Calculated properties

| crystal | space group | case | functional | remark | result |
|---|---|---|---|---|---|
| BaPd2S4 | No. 11 | under biaxial strain of +0.8% in the (001) plane | r²SCAN | - | hole mass (harmonic mean over directions) 1.377 m_e; energy relative to the unstrained cell 0.625 meV/atom; mean in-plane stress, positive in tension 0.611 GPa |
| Ag2Ir5 | I4/mmm | - | PET-OMat-S (machine-learned potential) | without LO-TO splitting | highest zone-center phonon frequency 192 cm-1 |
| WHf2SSe5 | Cm | - | MS-PBEl | doubtful: it includes the strain energy of another functional's geometry | formation energy -0.91 eV/atom |
| IrCuAl2 | No. 67 | uniaxial [010] strain of -2.4%, laterally clamped | PET-OMat-S (machine-learned potential) | - | energy relative to the unstrained cell 8.219 meV/atom; uniaxial stress, positive in tension -8.362 GPa |
| ordered Mg0.5Zn0.5SnTe2 | No. 10 | - | BEEF-vdW | - | volume 30.1 Å³/atom |
| MnIrCoAl | P4/nmm | - | rVV10 | without LO-TO splitting | highest zone-center phonon frequency 343 cm-1 |
| Hf2FePdP2 | No. 115 | - | r²SCAN | - | density 9.811 g/cm³; mean distance to the nearest neighbour 2.458 Å; lattice constant a 4.026 Å; lattice constant c 6.069 Å; mean distance from the Fe site to its 8 nearest neighbours 2.437 Å |
| MgBeSi2As4 | No. 82 | under biaxial strain of -1% in the (001) plane | mBEEF | - | volume 20.8 Å³/atom |